Simulation summary

| Compound | Symmetry | Case | Method | Result |
|---|---|---|---|---|
| tetragonal TlCuGeS₄ | No. 82 | - | GGA-PBEsol | elastic constant C13 32.37 GPa; elastic constant C33 53.11 GPa; elastic constant C44 28.84 GPa; Poisson's ratio (Hill average) 0.284; longitudinal speed of sound in a polycrystal 3.549 km/s; transverse speed of sound in a polycrystal 1.950 km/s |
| trigonal In₂Sc₃ErN₆ | No. 156 | - | r²SCAN | volume 12.3 Å³ per atom |
| Ni2CuIn | P4/mmm | - | r2SCAN+rVV10 | density of states within about 0.2 eV of the Fermi level 0.347 states/eV per atom; mean Fermi velocity 4.407 10⁵ m/s |
| trigonal Cd₂Mg₂SSe₃ | No. 156 | +2% biaxial strain in the (11-20) plane, other dimensions held | r²SCAN | energy relative to the unstrained cell 7.540 meV/atom; mean in-plane stress, positive in tension 2.176 GPa |